Computed values

According to r2SCAN, CaAl2Ge2 [P-3m1] has an interband ε2 (3 eV) of 31 and an interband ε2 (5 eV) of 12.

At the r2SCAN level, YNiSi3 [I4mm] shows an interband ε2 (0.5 eV) of 59, an interband ε2 (0.75 eV) of 42, an interband ε2 (1 eV) of 38, an interband ε2 (1.25 eV) of 30, an interband ε2 (1.5 eV) of 28 and an interband ε2 (2 eV) of 25.

According to r2SCAN, Hf2ZrIn3 [Cmmm, no. 65] has an interband ε2 (3 eV) of 16 and an interband ε2 (5 eV) of 12.

At the r2SCAN level, Hf7Co2Bi2 [Imm2, no. 44] shows an interband ε2 (0.5 eV) of 42, an interband ε2 (0.75 eV) of 31, an interband ε2 (1 eV) of 31, an interband ε2 (1.25 eV) of 23, an interband ε2 (1.5 eV) of 21 and an interband ε2 (2 eV) of 17.